DFT results

| Formula | Symmetry | System | Theory | Remark | Result |
|---|---|---|---|---|---|
| CaZrIr₂ | P4/mmm | (110) slab, film thickness 9.1 Å | PET-OMAD-S (machine-learned potential) | - | surface energy γ 1.57 J m-2 |
| ordered CaGa₀.₅Al₀.₅ | Cmcm | neutral antisite Ga on the Al sublattice (Ga_Al), calculated in a cell of 32 atoms | AM05 | - | near-Fermi-level density of states (DOS, window half-width ≈ 0.4 eV) 0.617 states/eV per atom |
| PtSn2Nb2S10 | Cm | - | r2SCAN+rVV10 | - | ΔE_f -0.79 eV/atom |
| Li₂SiO₃ (lithium metasilicate) | Cmc2₁ | B at the Si position (B_Si), site fraction 1/6 | LAK | doubtful: it includes the strain energy of another functional's geometry | energy of substitution 3.79 eV |
| Pd₃Ni₃GeSi₅ | P4mm | neutral O interstitial (Oᵢ), calculated in a cell of 48 atoms | r2SCAN meta-GGA | - | near-Fermi-level density of states (DOS, window half-width ≈ 0.4 eV) 0.292 states/eV per atom |
| Si5C | P2/m | - | WC | - | near-Fermi-level density of states (DOS, window half-width ≈ 0.4 eV) 0.112 states/eV per atom |
| Nb₅Sn | Cmmm | (100) slab, film thickness 9.2 Å | AM05 | - | workfunction 4.17 eV |
| BaZn₂Al₅ | Immm | (100) slab, film thickness 4.2 Å | r2SCAN meta-GGA | - | mean nearest-neighbour (NN) spacing 2.697 Å; vertical distance between the film's topmost and bottommost nuclei 2.835 Å; minimum distance between any two atoms 2.573 Å |